Ti at the Σ5 (310)/[001] symmetric tilt GB in body-centred cubic Mo, one impurity atom per 0.78 nm² by DFT (r2SCAN) (remark: this method missed its lab check) → E_seg,min (from a bulk Mo substitutional site, negative if bound) 0.11 eV